Computed values

With GW (G₀W₀@HSE06), we obtain for CuNaF2 [R-3m] a calculated minimum direct band gap of 5.987 eV.
With rev-vdW-DF2, we obtain for γ-indium(II) selenide (+1.5% uniaxial deformation along [1-100]) a strain energy E_s of 1.003 meV per atom and a uniaxial stress (tension positive) of 0.766 GPa.
With DFT-LDA, we obtain for Pb2SrBaBr8 [P-1] a calculated energy gap of 2.7 eV.
Calculations on LuSrBaAsO6 [F-43m] with HSE06 hybrid DFT yield a ΔH_f of -2.7 eV atom⁻¹.
Calculations on CoAgSn4 [P4/mmm] with rMS-RPBEl yield a V/N of 22 Å³ per atom.
Calculations on MoCu2 [Fd-3m] (on the lattice of MoNi2) with r2SCAN meta-GGA yield a DOS near E_F (about ±0.2 eV) of 0.770 states/eV per atom and a free-carrier plasma energy averaged over all directions of 4.492 eV.
Calculations on SnZnAgRu [F-43m] with DFT (PBEsol) (remark: doubtful: differences from other cells or methods may come from unequal k-meshes, smearings or other settings) yield a bulk modulus of 147 GPa.
Calculations on stannite-type CdCu2GeTe4 (ε = +1.6% along [001], all other strain components zero) with DFT (PBEsol) yield a wavenumber of the lowest-lying optical phonon at the Brillouin zone centre (negative if imaginary) of 43.65 1/cm.
With BEEF-vdW, we obtain for CsK2Sb [Fm-3m] (-1% biaxial strain in the (001) plane) a strain energy E_s of 0.556 meV per atom and an average in-plane stress (σ_xx + σ_yy)/2 (tensile > 0) of -0.194 GPa.
With MACE-MPA-0 (machine-learned potential), we obtain for ZnCdMg2Se4 [P-4m2] ((110) plane strained biaxially by +1%) a strain energy E_s of 0.790 meV per atom and an average in-plane stress (σ_xx + σ_yy)/2 (tensile > 0) of 0.460 GPa.
Calculations on AgCuSc2Se4 [Cm] (pressurized to 6 GPa) with r2SCAN meta-GGA yield a wavenumber of the lowest-lying optical phonon at the Brillouin zone centre (negative if imaginary) of 61.76 1/cm.
With HSE06 hybrid DFT, we obtain for MgPt2Cd [I4/mmm] an elastic stiffness coefficient c13 of 124.6 GPa, an elastic stiffness coefficient c33 of 191.0 GPa, an elastic stiffness coefficient c44 of 80.81 GPa, a Poisson's ratio (Voigt–Reuss–Hill average) of 0.316, a longitudinal wave speed c_L in a polycrystal of 4.101 km/s and a v_t (polycrystal) of 2.128 km/s.
With PBEsol+DMFT, we obtain for SnFeMn2 [F-43m] a largest lasting magnetic moment of any d shell in the paramagnetic regime of 3.469 Bohr magnetons and a max. d-shell μ_inst of 3.640 Bohr magnetons.
Calculations on Sn4SSe2Te [P2/m] (cell parameters taken from Pb4SSe2Te) with r2SCAN meta-GGA yield a ⟨d_NN⟩ of 3.076 Å and a ⟨d_NN⟩ (Sn site, 6-fold coordination) of 3.113 Å.
With AM05, we obtain for InGa4AsBi4 [R3m] a DOS near E_F (about ±0.2 eV) of 0.148 states/eV per atom.
With r2SCAN meta-GGA, we obtain for Cu2HgSnTeSe3 [Cm] a mass density of 6.467 g cm⁻³, a ⟨d_NN⟩ of 2.496 Å, an a of 8.439 Å, a b lattice parameter of 8.428 Å, a cell length c of 7.186 Å and a β (conventional cell) of 125.4 deg.
With r2SCAN meta-GGA, we obtain for CsLiSnS2 [C2/m] an ε_s of 10.
Calculations on In2LiAsTe2 [I-4m2] with BEEF-vdW yield a wavenumber of the lowest-lying optical phonon at the Brillouin zone centre (negative if imaginary) of 46.07 1/cm.
Calculations on Mg2SrBa3P4 [Cm] with HSE06 hybrid DFT (remark: doubtful: it includes the strain energy of another functional's geometry) yield a ΔH_mix relative to Ba2MgP2 (Cmc21) and Sr2MgP2 (Cmc21) of -7.458 meV per atom.
With rVV10, we obtain for vanadium(IV) telluride [P-6m2] (+2% equibiaxial strain in (0001), other strain components zero) (remark: without LO-TO splitting) a top zone-centre optical mode of 262 1/cm.
With DFT (PBEsol), we obtain for Al3AgMg3Ge2 [P-62m] a bulk modulus of 72 GPa.
With r2SCAN meta-GGA, we obtain for Ca4Rb3CsAs2Sb2 [I4mm] a V/N of 39 Å³ per atom.
With DFT (PBEsol), we obtain for Cu2CoSiS4 [Pc] (remark: not the ground state) a wavenumber of the lowest-lying optical phonon at the Brillouin zone centre (negative if imaginary) of 68.62 1/cm.
Calculations on Li2TiF6 [P-31m] with DFT (PBEsol) yield a shear modulus (VRH average) of 39.23 GPa, a Young's modulus (Voigt–Reuss–Hill average) of 97.01 GPa, an elastic stiffness coefficient c11 of 104.0 GPa, an elastic stiffness coefficient c12 of 30.47 GPa and an elastic stiffness coefficient c13 of 39.97 GPa.